Calculated properties

When an O atom (bonded to 1 In, 2 Ga and 1 Zn; 3.04 Å from the defect) at an O vacancy holding one H (charge +1; as H on metal; the missing O was bonded to 1 In, 1 Ga and 2 Zn; nearest metals Zn at 1.9 Å, Zn at 2.0 Å, Ga at 2.1 Å, In at 2.4 Å and In at 3.3 Å) in a-InGaZnO (In:Ga:Zn = 2:3:1) is calculated with LAK on r2SCAN geometries (remark: such values missed their lab check; a learned potential made the glass), the ¹⁷O quadrupole coupling constant (C_Q) is 2.51 MHz.
We ran HSE06 on r2SCAN geometries on an O atom (bonded to 3 Ga; 3.57 Å from the defect) at interstitial H (charge +1; as a hydroxyl; nearest metals Ga at 2.3 Å, Zn at 2.3 Å, Ga at 2.7 Å, Ga at 3.0 Å and Ga at 3.6 Å) in amorphous Ga-Zn oxide (Ga:Zn = 5:1) (remark: such values missed their lab check; a learned potential made the glass) and found that its ¹⁷O quadrupole coupling constant (C_Q) is 5.90 MHz.
We ran r2SCAN with semicore states on an O atom (bonded to 2 Ga and 1 Zn at 1.82 to 1.90 Å) in a-InGaZnO (In:Ga:Zn = 1:4:1) (no defects, quench #4) (remark: such values missed their lab check; a learned potential made the glass) and found that its ¹⁷O quadrupole coupling constant (C_Q) is 5.39 MHz.
We ran LAK on r2SCAN geometries on an O atom (bonded to 2 In and 2 Ga at 1.90 to 2.49 Å) in amorphous In-Ga oxide (In:Ga = 1:2) (defect-free, quenched sample 6) (remark: such values missed their lab check; a learned potential made the glass) and found that its ¹⁷O quadrupole coupling constant (C_Q) is -3.23 MHz.